Simulation summary

NiAlSi2 in #156 by r²SCAN+rVV10 => spin polarisation of the current, negative for the minority spin 0.0 %, root-mean-square Fermi velocity 6.41 10⁵ m/s, lowest plasma frequency of any direction 0.15 eV, resistivity times mean free path 19.4 10⁻¹⁶ Ω m², resistivity times mean free path, along the best axis 13.0 10⁻¹⁶ Ω m², highest plasma frequency of any direction 5.13 eV
KPdH4 in #123 by r²SCAN+rVV10 => spin polarisation of the current, negative for the minority spin 0.0 %, Fermi velocity 13.48 10⁵ m/s, lowest plasma frequency of any direction 1.27 eV, resistivity times mean free path 24.3 10⁻¹⁶ Ω m², resistivity times mean free path, along the best axis 16.7 10⁻¹⁶ Ω m², resistivity times mean free path, along the worst axis 241.5 10⁻¹⁶ Ω m²
W2MoMn3B4 in #38 by r2SCAN meta-GGA => spin polarisation of the current, negative for the minority spin 0.0 %, lowest plasma frequency of any direction 2.09 eV, highest plasma frequency of any direction 2.49 eV, resistivity times mean free path 27.0 10⁻¹⁶ Ω m², resistivity times mean free path, along the best axis 23.1 10⁻¹⁶ Ω m², resistivity times mean free path, along the worst axis 30.1 10⁻¹⁶ Ω m²
SnNbS2 in #194 by r2SCAN meta-GGA => spin polarisation of the current, negative for the minority spin 0.0 %, lowest plasma frequency of any direction 2.20 eV, highest plasma frequency of any direction 4.97 eV, resistivity times mean free path 24.3 10⁻¹⁶ Ω m², resistivity times mean free path, along the best axis 18.3 10⁻¹⁶ Ω m², resistivity times mean free path, along the worst axis 71.5 10⁻¹⁶ Ω m²
Ba2Nb5O9 in #123 by r2SCAN meta-GGA => spin polarisation of the current, negative for the minority spin 0.0 %, lowest plasma frequency of any direction 1.18 eV, highest plasma frequency of any direction 3.65 eV, resistivity times mean free path 30.5 10⁻¹⁶ Ω m², resistivity times mean free path, along the best axis 21.6 10⁻¹⁶ Ω m², resistivity times mean free path, along the worst axis 178.2 10⁻¹⁶ Ω m²
CaRu2P2 in I4/mmm by r2SCAN meta-GGA => spin polarisation of the current, negative for the minority spin 0.0 %
Pa3Ir in #121 by r2SCAN meta-GGA => spin polarisation of the current, negative for the minority spin 0.0 %, lowest plasma frequency of any direction 1.67 eV, highest plasma frequency of any direction 2.64 eV, resistivity times mean free path 20.2 10⁻¹⁶ Ω m², resistivity times mean free path, along the best axis 12.9 10⁻¹⁶ Ω m², resistivity times mean free path, along the worst axis 28.1 10⁻¹⁶ Ω m²
PdTl in #191 by r2SCAN meta-GGA => spin polarisation of the current, negative for the minority spin 0.0 %
Sn2As in #164 by r²SCAN+rVV10 => spin polarisation of the current, negative for the minority spin 0.0 %, root-mean-square Fermi velocity 12.69 10⁵ m/s, lowest plasma frequency of any direction 8.31 eV, resistivity times mean free path 8.9 10⁻¹⁶ Ω m², resistivity times mean free path, along the best axis 8.1 10⁻¹⁶ Ω m², resistivity times mean free path, along the worst axis 9.4 10⁻¹⁶ Ω m²
ThPt3 in #221 by r2SCAN meta-GGA => spin polarisation of the current, negative for the minority spin 0.0 %
TlTa2Te4 in #166 by r²SCAN+rVV10 => spin polarisation of the current, negative for the minority spin 0.0 %, root-mean-square Fermi velocity 3.55 10⁵ m/s, lowest plasma frequency of any direction 1.19 eV, resistivity times mean free path 28.8 10⁻¹⁶ Ω m², resistivity times mean free path, along the best axis 20.7 10⁻¹⁶ Ω m², resistivity times mean free path, along the worst axis 130.8 10⁻¹⁶ Ω m²
1T-NbTe2 by r2SCAN meta-GGA => spin polarisation of the current, negative for the minority spin 0.0 %, lowest plasma frequency of any direction 2.71 eV, highest plasma frequency of any direction 4.24 eV, resistivity times mean free path 16.5 10⁻¹⁶ Ω m², resistivity times mean free path, along the best axis 13.5 10⁻¹⁶ Ω m², resistivity times mean free path, along the worst axis 29.3 10⁻¹⁶ Ω m²
Y5RuGa in #2 by r2SCAN meta-GGA => spin polarisation of the current, negative for the minority spin 0.0 %, lowest plasma frequency of any direction 1.04 eV, highest plasma frequency of any direction 1.80 eV, resistivity times mean free path 40.9 10⁻¹⁶ Ω m², resistivity times mean free path, along the best axis 31.6 10⁻¹⁶ Ω m², resistivity times mean free path, along the worst axis 75.0 10⁻¹⁶ Ω m²
K3Au4Zn5 in P-3m1 by r²SCAN+rVV10 => spin polarisation of the current, negative for the minority spin 0.0 %, root-mean-square Fermi velocity 9.09 10⁵ m/s, lowest plasma frequency of any direction 1.79 eV, resistivity times mean free path 19.3 10⁻¹⁶ Ω m², resistivity times mean free path, along the best axis 13.8 10⁻¹⁶ Ω m², resistivity times mean free path, along the worst axis 89.1 10⁻¹⁶ Ω m²
Th2Al2C3 in #12 by GGA-PBEsol => spin polarisation of the current, negative for the minority spin 0.0 %
Rh7Bi4S4 in #12 by r2SCAN meta-GGA => spin polarisation of the current, negative for the minority spin 0.0 %, lowest plasma frequency of any direction 1.89 eV, highest plasma frequency of any direction 2.41 eV, resistivity times mean free path 29.0 10⁻¹⁶ Ω m², resistivity times mean free path, along the best axis 24.2 10⁻¹⁶ Ω m², resistivity times mean free path, along the worst axis 34.6 10⁻¹⁶ Ω m²
Li3Pt2F in #166 by r²SCAN+rVV10 => spin polarisation of the current, negative for the minority spin 0.0 %, root-mean-square Fermi velocity 9.52 10⁵ m/s, lowest plasma frequency of any direction 0.76 eV, resistivity times mean free path 12.8 10⁻¹⁶ Ω m², resistivity times mean free path, along the best axis 8.6 10⁻¹⁶ Ω m², resistivity times mean free path, along the worst axis 509.5 10⁻¹⁶ Ω m²
LaPdH4 in #174 by r²SCAN+rVV10 => spin polarisation of the current, negative for the minority spin 0.0 %, root-mean-square Fermi velocity 8.61 10⁵ m/s, lowest plasma frequency of any direction 0.32 eV, resistivity times mean free path 38.0 10⁻¹⁶ Ω m², resistivity times mean free path, along the best axis 12.8 10⁻¹⁶ Ω m², highest plasma frequency 5.75 eV
LiLaI2 in R-3m by r²SCAN+rVV10 => spin polarisation of the current, negative for the minority spin 0.0 %, root-mean-square Fermi velocity 4.85 10⁵ m/s, lowest plasma frequency of any direction 0.68 eV, resistivity times mean free path 42.7 10⁻¹⁶ Ω m², resistivity times mean free path, along the best axis 29.4 10⁻¹⁶ Ω m², resistivity times mean free path, along the worst axis 463.6 10⁻¹⁶ Ω m²
HfVGe in #139 by r2SCAN meta-GGA => spin polarisation of the current, negative for the minority spin 0.0 %, lowest plasma frequency of any direction 1.46 eV, highest plasma frequency of any direction 3.82 eV, resistivity times mean free path 22.4 10⁻¹⁶ Ω m², resistivity times mean free path, along the best axis 16.4 10⁻¹⁶ Ω m², resistivity times mean free path, along the worst axis 82.4 10⁻¹⁶ Ω m²
Ca2ZnGa2 in #63 by r²SCAN+rVV10 => spin polarisation of the current, negative for the minority spin 0.0 %, root-mean-square Fermi velocity 6.84 10⁵ m/s, lowest plasma frequency of any direction 1.23 eV, resistivity times mean free path 19.2 10⁻¹⁶ Ω m², resistivity times mean free path, along the best axis 9.4 10⁻¹⁶ Ω m², resistivity times mean free path, along the worst axis 136.4 10⁻¹⁶ Ω m²
Mo2Ni3Ga8 in #220 by r2SCAN meta-GGA => spin polarisation of the current, negative for the minority spin 0.0 %, lowest plasma frequency of any direction 0.91 eV, highest plasma frequency of any direction 0.91 eV, resistivity times mean free path 113.3 10⁻¹⁶ Ω m², resistivity times mean free path, along the best axis 113.3 10⁻¹⁶ Ω m², resistivity times mean free path, along the worst axis 113.3 10⁻¹⁶ Ω m²
Li2GaGe in Fm-3m by GGA-PBE => spin polarisation of the current, negative for the minority spin 0.0 %
Zr3Ru2Rh4B6 in #1 by r2SCAN meta-GGA => spin polarisation of the current, negative for the minority spin 8 %, lowest plasma frequency of any direction 1.23 eV, highest plasma frequency of any direction 2.05 eV, resistivity times mean free path 30.4 10⁻¹⁶ Ω m², resistivity times mean free path, along the best axis 20.0 10⁻¹⁶ Ω m², resistivity times mean free path, along the worst axis 45.8 10⁻¹⁶ Ω m²
NaAg5As in P4/nmm by r²SCAN+rVV10 => spin polarisation of the current, negative for the minority spin 0.0 %, root-mean-square Fermi velocity 6.90 10⁵ m/s, lowest plasma frequency of any direction 2.44 eV, resistivity times mean free path 17.3 10⁻¹⁶ Ω m², resistivity times mean free path, along the best axis 12.8 10⁻¹⁶ Ω m², resistivity times mean free path, along the worst axis 56.0 10⁻¹⁶ Ω m²
K2PdH3 in #71 by r²SCAN+rVV10 => spin polarisation of the current, negative for the minority spin 0.0 %, root-mean-square Fermi velocity 7.33 10⁵ m/s, lowest plasma frequency of any direction 1.02 eV, resistivity times mean free path 34.0 10⁻¹⁶ Ω m², resistivity times mean free path, along the best axis 15.0 10⁻¹⁶ Ω m², resistivity times mean free path, along the worst axis 223.4 10⁻¹⁶ Ω m²
Ni4Ge3P9 in #146 by r2SCAN meta-GGA => spin polarisation of the current, negative for the minority spin 0.0 %, lowest plasma frequency of any direction 1.80 eV, highest plasma frequency of any direction 2.22 eV, resistivity times mean free path 32.8 10⁻¹⁶ Ω m², resistivity times mean free path, along the best axis 25.6 10⁻¹⁶ Ω m², resistivity times mean free path, along the worst axis 38.2 10⁻¹⁶ Ω m²
InNb6Se2S6 in #147 by r²SCAN+rVV10 => spin polarisation of the current, negative for the minority spin 0.0 %, root-mean-square Fermi velocity 4.89 10⁵ m/s, lowest plasma frequency of any direction 0.38 eV, resistivity times mean free path 40.1 10⁻¹⁶ Ω m², resistivity times mean free path, along the best axis 13.6 10⁻¹⁶ Ω m², highest plasma frequency of any direction 4.29 eV
Y9Ir7 in #148 by r2SCAN meta-GGA => spin polarisation of the current, negative for the minority spin 0.0 %, lowest plasma frequency of any direction 2.85 eV, highest plasma frequency of any direction 2.93 eV, resistivity times mean free path 23.9 10⁻¹⁶ Ω m², resistivity times mean free path, along the best axis 23.7 10⁻¹⁶ Ω m², resistivity times mean free path, along the worst axis 24.4 10⁻¹⁶ Ω m²
LiZrPt2 in #225 by r2SCAN meta-GGA => spin polarisation of the current, negative for the minority spin 0.0 %
MgPdBe4 in F-43m by r²SCAN+rVV10 => spin polarisation of the current, negative for the minority spin 0.0 %, Fermi velocity 3.80 10⁵ m/s, lowest plasma frequency of any direction 2.02 eV, resistivity times mean free path 47.3 10⁻¹⁶ Ω m², resistivity times mean free path, along the best axis 47.3 10⁻¹⁶ Ω m², resistivity times mean free path, along the worst axis 47.3 10⁻¹⁶ Ω m²
YPd2Ga in #62 by r2SCAN meta-GGA => spin polarisation of the current, negative for the minority spin 0.0 %, lowest plasma frequency of any direction 2.88 eV, highest plasma frequency of any direction 4.37 eV, resistivity times mean free path 17.0 10⁻¹⁶ Ω m², resistivity times mean free path, along the best axis 11.4 10⁻¹⁶ Ω m², resistivity times mean free path, along the worst axis 22.8 10⁻¹⁶ Ω m²